Simulation summary

r2SCAN with semicore states gives an O atom (bonded to 2 Ga and 1 Zn at 1.83 to 1.90 Å) in amorphous In-Ga-Zn oxide (In:Ga:Zn = 1:4:1) (defect-free, quenched sample 1) (remark: such values missed their lab check; a learned potential made the glass; the sign means little, as η is near 1) a C_Q (e²qQ/h) of ¹⁷O of -4.86 MHz. r2SCAN ΔSCF on r2SCAN+rVV10 geometries gives a C atom (bonded to 3 H and Ga, and to Mo of the surface) of intact adsorbed GaMe3 on (110) surface of molybdenum with a 2×1 superstructure of oxygen in threefold hollows at half-monolayer coverage (adsorbate coverage of 0.89 per nm²) (remark: its lab check passed, but had no case like this; at best metastable, as a reacted form is lower) a C 1s BE (vs. EF, one-point calibration to experiment) of 283.33 eV.